Calculated properties

Formula	Space group	System	Theory	Remark	Result
VOF	Pnma, no. 62	temperature: 300	Boltzmann equation in the hybrid HSE06	-	mean fractional phonon linewidth ⟨Γ/ω⟩ at T = 300 K from HSE06 1.0 %; ratio of coherences' conductivity κ_C to total lattice thermal conductivity at 300 K (Boltzmann equation, HSE06) 1.84 %
NiGeO3	Pnma, no. 62	temperature: 300	Boltzmann equation in the hybrid HSE06	-	mean fractional phonon linewidth ⟨Γ/ω⟩ at T = 300 K from HSE06 1.2 %; ratio of coherences' conductivity κ_C to total lattice thermal conductivity at 300 K (Boltzmann equation, HSE06) 1.72 %
CuGeF6	P-1, no. 2	temperature: 300	Boltzmann equation in the hybrid HSE06	-	mean fractional phonon linewidth ⟨Γ/ω⟩ at T = 300 K from HSE06 3.3 %; ratio of coherences' conductivity κ_C to total lattice thermal conductivity at 300 K (Boltzmann equation, HSE06) 9.27 %
Pt2ZnCu5O8	Immm, no. 71	temperature: 300	Boltzmann equation in the hybrid HSE06	-	mean fractional phonon linewidth ⟨Γ/ω⟩ at T = 300 K from HSE06 1.3 %; ratio of coherences' conductivity κ_C to total lattice thermal conductivity at 300 K (Boltzmann equation, HSE06) 1.35 %
VPt2O6	P2/m, no. 10	temperature: 300	Boltzmann equation in the hybrid HSE06	-	mean fractional phonon linewidth ⟨Γ/ω⟩ at T = 300 K from HSE06 0.8 %; ratio of coherences' conductivity κ_C to total lattice thermal conductivity at 300 K (Boltzmann equation, HSE06) 1.13 %
V4CaO11	C2/m, no. 12	-	Boltzmann equation in the hybrid HSE06	relaxed again to an a axis 6% longer than its try's	mean fractional phonon linewidth ⟨Γ/ω⟩ at T = 300 K from HSE06 8.8 %